First-principles data

| Formula | Case | Theory | Remark | Reaction barrier with respect to the adsorbed initial state [eV] | ΔE‡ relative to separated reactants [eV] | E_a,rev (from adsorbed products) [eV] | Overall ΔE‡ including the desorption step (greatest rise from any state to any that follows it) [eV] |
|---|---|---|---|---|---|---|---|
| (101)-oriented alpha-cristobalite SiO2 with a silanol number of 4.9 OH/nm2 (all single silanols) | reaction O-H* + Sn(OMe)4 → O-Sn(OMe)3* + MeOH (first ligand exchange), calculated in a cell of 1.63 square nanometers | RPBE//r2SCAN+rVV10 | r2SCAN+rVV10 missed its lab check on barriers | 0.28 | 0.35 | 0.55 | 0.35 |